the reaction SiCl4* → SiCl3* + Cl* on Si-terminated tetragonal MoSi2(112) precovered with 5.6 I per nm² (1.24 nm² cell) was studied in harmonic transition-state theory on r2SCAN+rVV10//rev-vdW-DF2 (remark: the same calculation in rev-vdW-DF2 missed its lab check on clean surfaces' barriers; the surface itself rearranges; the barrier may be too high, as the path starts above the reactants' lowest state; the layer rearranges into a higher form than its reference, and a lower one may exist; the search may have missed a lower arrangement of the layer; may be too fast, as any rise to the separated fragments isn't counted), where its log10 of the forward rate constant in s⁻¹ at 200 °C equals -13.9, its log10 of the forward rate constant in s⁻¹ at 300 °C equals -9.4 and its log10 of the forward rate constant in s⁻¹ at 400 °C equals -6.2. Within DD-PBE0 on HSE06 geometries, Sc on Sn's site in rutile SnO2 (P42/mnm) (charge +1, spin 1, about C2v symmetry, nucleus: Sn with 6 O at 2.01 to 2.18 Å, 2.18 Å from the atom with the most spin, mean of 2 alike) (remark: the isotropic part lacks core polarization) is found to have an isotropic ¹¹⁹Sn hyperfine coupling constant A_iso of 54.5 MHz and a ¹¹⁹Sn dipolar hyperfine coupling T (A∥ = a_iso + 2T) of 2.78 MHz. Interstitial Fe (Feᵢ) diffusion in ZrN (No. 225) was studied in optB86b-vdW on r2SCAN geometries (remark: not checked against measurements), where its Em (3D) equals 0.16 eV and its highest saddle-point energy along the Fe diffusion path relative to bulk Fe equals 6.44 eV. Within ωB97X-D3(BJ), the gas-phase reaction of Ir(C₂H₄)(acac) with SiH₂Cl₂ to give Ir(SiH₂Cl)(C₂H₄)(acac)Cl (acac: acetylacetonate) is found to have a S(products) − S(reactants) at 298 K and 1 bar of -182.6 J/(mol K) and a ΣZPE(products) − ΣZPE(reactants) of 7.2 kJ mol⁻¹. interstitial hydrogen in amorphous indium tungsten oxide (In:W = 14:1) (averaged over O sites with O–In coordination number 1) was studied in r2SCAN (remark: a learned potential made the glass; not checked against measurements), where its energy relative to the average O site, charge +1 equals -0.02 eV. Within r2SCAN with a full core hole, an O atom (neighbours Zn at 1.90 Å (which has 4 O), In at 2.10 Å (5 O), In at 2.12 Å (6 O)) in a-InZnO (In:Zn = 1:3) (pristine structure from quench run 5, 1 eV line broadening, absolute energy scale set by the measured peak of ZnO) (remark: not checked against measurements; a learned potential made the glass) is found to have an oxygen K-edge photoabsorption cross section at peak 1 of 3 of 0.87 Mb, an O K-edge XAS peak cross-section (peak 2 of 3) of 0.84 Mb and a maximum cross-section of the 3rd of 3 peaks in the O K-edge absorption spectrum of 0.51 Mb. Within ωB97M-V/C-PCM//B3LYP-D4, the aqueous oxidation of the Ge-Ge bond of Ge(OH)F2-GeH3 (a cluster model of germanium) by H2O2 (3 further explicit waters, etchant at 1 mol/L, a second alternative to the lowest path found, multistep oxidation) (remark: this method missed its lab check; ωB97M-V's barriers for Ge and SiGe are far above those from measured etch rates) is found to have a Gibbs free energy of activation ΔG‡ at 25 °C for the greatest climb from the reactants or any previously reached minimum of 113.1 kJ mol⁻¹. single Sr atom on a suspended 1T-PtSe₂ monolayer containing a single Pt vacancy was studied in HSE06+rVV10 on r2SCAN+rVV10 geometries (remark: the same calculation in r2SCAN+rVV10 missed its lab check; the atom pulls one of the sheet's from its place), where its energy at the penetration transition state, referenced to the free atom equals -3.49 eV and its energy at the top of the pass-through path measured from the adatom state on the pristine monolayer equals -0.82 eV. Within optB86b-vdW, a PtSe₂ monolayer on a polar CuBiP₂S₆ monolayer (√3×√3 PtSe₂ on the Cu-free side of the 1×1 polar layer, rotated 30°, polar layer strained to match and polarized away from the interface) (remark: not checked against measurements) is found to have an E_VBM − E_vac (top side) of -5.814 eV and a conduction band minimum relative to the top vacuum level of -4.548 eV. Within HSE06, Si on Al's site next to a vacancy of O in theta-Al2O3 (C2/m) (charge 0, spin 1/2, on the Al site with 4 O at a mean 1.77 Å and the O site with 3 Al at a mean 1.79 Å, about C1 symmetry, nucleus: Al with 5 O at 1.87 to 2.04 Å, with the most spin) is found to have a quadrupole coupling constant CQ(²⁷Al) of 3.48 MHz, an electric field gradient asymmetry parameter of 0.67, a Voronoi atomic spin population ρ of 0.289 electrons, a s-projected spin magnetization within the atom's PAW sphere of 0.057 electrons, a p contribution to the site's PAW-sphere spin magnetisation of 0.053 electrons and an integrated d spin density inside the atomic PAW sphere of 0.012 electrons. Within harmonic transition-state theory on RPBE//rev-vdW-DF2, the reaction MoCp2Cl2* → Mo(cyclo[CCHCHCHCH])CpCl2* + H* on Mo(110) precovered with 6.8 Cl per nm² (1.75 nm² surface supercell) (remark: any barrier to entering the layer is left out; may be too fast, as any rise to the separated fragments isn't counted) is found to have a common logarithm of the reaction probability per surface collision from the gas phase at 300 °C, layer blocking not included of -20.7. Intact adsorbed SiF4 on clean GaN(101̄0) surface (adsorption density 1.01 nm⁻²) was studied in r2SCAN on r2SCAN+rVV10 geometries (remark: partly dissociated, with a bond stretched by over 18%), where its ΔE_vac relative to the adsorbate-free surface equals 0.77 eV. Within r2SCAN+rVV10, the band of the Si-N stretch of N bonded to three Al and Si (mixed with the symmetric Al-N stretch of N bonded to three Al and Si; skeletal bend at Al bonded to four N; one mode per cell) at the reacting site after the step SiMe3(NMe2) → SiMe3* + NMe2* on clean AlN(101̄0) (0.9 nm² supercell) (remark: the product may have lower forms) is found to have an average length of the stretching bonds of 1.774 Å, an interatomic force constant along the bond axis, from the Cartesian Hessian of 13.9 eV/Å² and a band composition (share of the assigned motion) of 50 %. Within r2SCAN+rVV10, an isolated Hf atom on pristine Pnma-NiSi(010) (b < a, c) (remark: this method missed its lab check on metal adatoms; a lower site may have been missed; the adatom is metastable, as it's lower once it enters or rearranges the surface; the thin slab distorts; the surface is metastable, as it has a lower form) is found to have an adsorption energy relative to the free atom (negative = bound) of -7.149 eV. A defect pair of a substitutional N impurity at the O site and a substitutional Mg impurity at the Si site (N(O)–Mg(Si)) in α-quartz SiO₂ (No. 154) (ground-state configuration in each charge state) was studied in HSE06 (remark: depends on the cell's size; its two charges lie on unlike sites or axes; not checked against measurements), where its pressure dependence of the (+1/0) level above EV, d(ET − EV)/dP equals -7 meV/GPa and its pressure derivative of the (+1/0) level depth below the conduction-band minimum equals 112 meV/GPa. Within HSE06 (relaxed in HSE06), N on O's site in amorphous In-Zn oxide (In:Zn = 5:1) (at an O site originally bonded to In at 2.04 Å, In at 2.07 Å, In at 2.11 Å) (remark: a learned potential made the glass; not checked against measurements, and a related check on crystals missed; the RPA puts such levels lower in energy; one site in one model; includes a lasting rearrangement of the glass) is found to have a transition level ε(1+/1−) measured down from the CBM of -0.06 eV. Sr on Hf's site next to W on Hf's site in monoclinic HfO2 (P21/c) (charge +1, spin 1/2, about C1 symmetry, nucleus: W with 7 O at 1.80 to 2.24 Å, part of the defect, 3.87 Å from the atom with the most spin) was studied in HSE06 (remark: transition-metal guests' couplings missed their lab check; this charge is never the stable one; the PAW potential made test molecules' isotropic parts too large; the isotropic part lacks core polarization; in a test radical the isotropic part was over 25% off the all-electron value), where its ¹⁸³W A-tensor principal component with the smallest absolute value equals 0.02 MHz, its intermediate-magnitude principal value of A(¹⁸³W) equals -0.08 MHz and its A(¹⁸³W) principal value (largest in magnitude) equals -0.13 MHz. indium-doped GaN, hexagonal BN-like polymorph with planarity enforced, 16.7% cation-site doping (-3% biaxial strain relative to the wurtzite phase's (0001) plane, one Ga₄₀In₈N₄₈ SQS cell) was studied in HSE06 on r2SCAN+rVV10 geometries (remark: not checked against measurements), where its total energy relative to the wurtzite-structure film equals 640.8 meV per formula unit. Within r2SCAN, an In atom (with a share of the trapped electrons; neighbours O at 2.12, 2.25, 2.27 and 2.29 Å; nearest metal Ga at 2.75 Å; 1.97 Å from the defect) at an O vacancy holding one H (charge -1; as H on metal; the missing O was bonded to 2 In and 1 Ga; nearest metals Ga at 1.5 Å, In at 2.0 Å, In at 2.6 Å, In at 3.2 Å and Ga at 3.2 Å) in a-InGaO (In:Ga = 2:1) (remark: a learned potential made the glass; it may ionize in a larger cell; metals trap two of the electrons, and in HSE06 such forms are almost never as stable as charge +1) is found to have a change in s-orbital occupation in the atomic sphere relative to the same atom in the defect-free structure of 0.15. Vanadium diffusing by the vacancy mechanism in HfB₂ (No. 191) (Hf-site substitutional–vacancy pair, vacancy also on the Hf site) was studied in PBEsol on r2SCAN geometries (remark: not checked against measurements; activation energies built on it missed their lab check), where its migration barrier within the (001) plane equals 6.19 eV, its upper-bound activation energy for migration in three dimensions equals 9.04 eV and its E_saddle,max (solute hops) − E_min (solute–vacancy pair) equals 5.61 eV. CH3 adsorbed on Si-terminated CoSi2(111) precovered with 9.9 Cl per nm² (1.12 nm² cell) was studied in r2SCAN+rVV10//rev-vdW-DF2 (remark: the same calculation in rev-vdW-DF2 missed its lab check on clean surfaces; the surface itself rearranges; the layer rearranges into a higher form than its reference, and a lower one may exist; an adsorbed state may be short-lived; the layer has a lower arrangement that the search missed; may include a further rebuilding of the surface), where its E_ads (negative if bound) equals -1.02 eV and its adsorption energy penalty vs. the clean surface (positive = weaker binding) equals 1.32 eV. Within PBEsol, adsorbed atomic W on Si/W-terminated WSi₂(110) (C11b phase) (surface reconstruction not considered) (remark: not checked against measurements; its lowest form is W on Si's site plus Si adatom; this ideal face wouldn't be stable in equilibrium; may not be converged with the cell's size) is found to have an effective formation energy, measured from the perfectly stoichiometric bulk crystal at 300 °C of 1.87 eV. Within ωB97M-V/SMD//B3LYP-D4, the aqueous reaction H6F2O4Si4 (SMILES F[Si]1(F)O[SiH2]O[SiH2]O[SiH2]O1) + H3PO4 → SiF2(OP(O)(OH)2)(OSiH2OSiH2OSiH2OH) (solutes in molecular (undissociated) form, 1 M in pure water, implicit solvation only) (remark: checked against only a few measurements) is found to have a change in Gibbs energy on reaction at 25 °C of 35.2 kJ mol⁻¹ and an electronic reaction energy ΔE of -21.5 kJ mol⁻¹. An O atom (bonded to 3 Zr at 2.06 to 2.29 Å; 3.2 Å from the defect's centre; 5.8 Å into the amorphous ZrO2 from the other interface) at an O vacancy (charge +1; spin moment 1 μB; 5.7 Å into the amorphous ZrO2 from the interface) in a stack of a-ZrO₂-coated a-Al₂O₃ was studied in PBEsol ΔSCF on HSE06 geometries (remark: atoms' shifts narrowly missed their lab check; one small model of the interface; the mean of any spin-split line), where its O 1s core-level shift relative to the same atom in the defect-free structure equals 0.09 eV.